[r2SCAN meta-GGA] (10-10)-oriented Mg₂SiO₄ surface in P-3m1, outermost layer O, subsurface 2 Mg, from the bulk band edges: ionization potential (IP) = 6.06 eV
[r2SCAN+U+rVV10] (011)-oriented CoSeO₄·5H₂O surface in P-1, outermost layer O (out of OH₂), subsurface 2 H (out of OH₂) and H, from the bulk band edges: ionization potential (IP) = 6.74 eV